{"compound": "monoclinic NaHgAlCl6", "space_group": "C2", "method": "r2SCAN+rVV10", "effective mass of holes normal to the (100) plane [m0]": 2.3, "hole mass parallel to the c-axis [m0]": 12, "b-axis hole effective mass [m0]": 21}
{"compound": "hexagonal Ca3ReH7", "space_group": "P63/mmc", "method": "DFT (r2SCAN)", "hole eff. mass (ab plane) [m0]": 21, "hole mass parallel to the c-axis [m0]": 1.2}
{"compound": "trigonal Eu2H3Br", "space_group": "P-3m1", "method": "DFT (r2SCAN)", "hole eff. mass (ab plane) [m0]": 0.14, "hole mass parallel to the c-axis [m0]": 3.4}
{"compound": "trigonal LiSAF (LiSrAlF6)", "space_group": "P-31c", "method": "DFT (r2SCAN)", "hole eff. mass (ab plane) [m0]": 28, "hole mass parallel to the c-axis [m0]": 18}